First-principles data

r²SCAN run on tetragonal AlGa2Sc2 in P4/mbm, neutral V_Ga, 30 atoms per supercell, pure elements as reference finished: formation energy = 1.81 eV
r²SCAN run on PtCu3 in Pm-3m, (111) surface, 8.5 Å film finished: surface energy = 1.61 J/m2
HSE06 run on tetragonal Cd4MgO5 in I4/mmm, (110) facet, 6.9-Å-thick slab finished: electron affinity = 3.94 eV
LDA run on monoclinic As2GaIn5Sb4 in Pm, neutral V_In (site 2 of 5), 24 atoms per supercell, pure elements as reference (remark: doubtful: it includes the strain energy of another functional's geometry) finished: formation energy = 0.91 eV
r²SCAN run on tetragonal Ni3WZn2 in P4/mmm, (110) facet, 5.6-Å-thick slab finished: computed band gap = 0.00 eV
r²SCAN run on hexagonal As2MoSc6 in P-62m, (10-10) facet, 18.8-Å-thick slab finished: work function = 2.80 eV
LDA run on orthorhombic SeO2 (selenium dioxide) in Pmc21 finished: computed widest gap near the Fermi level = 3.672 eV, computed gap between filled and empty levels = 3.672 eV
vdW-DF2 run on hexagonal CaY3 in P63/mmc finished: density of states within about 0.4 eV of the Fermi level = 1.859 states/eV per atom
r²SCAN run on Zr3In, (0001) film, about 10 Å thick, with Sn for the outermost In finished: work function = 4.12 eV
r²SCAN run on cubic N3PSc4 in Pm-3m finished: shear modulus (Hill average) = 124.5 GPa, Young's modulus (Hill average) = 296.6 GPa, Poisson's ratio (Hill average) = 0.192, longitudinal speed of sound in a polycrystal = 9.128 km/s, transverse speed of sound in a polycrystal = 5.638 km/s, elastic Debye temperature = 779.4 K
r²SCAN run on Y4Ga2O in I4/mmm, (100) surface, 11.2 Å film finished: density of states within about 0.2 eV of the Fermi level = 0.604 states/eV per atom
r²SCAN run on tetragonal Al5Ni4Ru in P4/m, neutral V_Al (8-fold site), 30-atom supercell finished: density of states within about 0.4 eV of the Fermi level = 0.453 states/eV per atom
WC run on TiPt2Ga in P63/mmc, (10-10) surface, 10.9 Å film finished: density of states within about 0.2 eV of the Fermi level = 0.609 states/eV per atom
rev-vdW-DF2 run on orthorhombic Ru3Sc2Si3Ti in Amm2, (010) facet, 11.6-Å-thick slab finished: work function = 4.04 eV
PBEsol run on hexagonal RhRu2Sn3U3 in P-6 finished: density of states within about 0.4 eV of the Fermi level = 1.874 states/eV per atom, spin polarisation near the Fermi level = 68.15 %, largest spin moment on one atom = 1.552 μB, energy of mixing from URuSn and URhSn in the P31m structure = 1.976 meV/atom
r²SCAN run on L21 Fe2GaTi, neutral V_Fe, 32-atom supercell (remark: doubtful) finished: density of states within about 0.4 eV of the Fermi level = 0.870 states/eV per atom, spin polarisation near the Fermi level = -42.57 %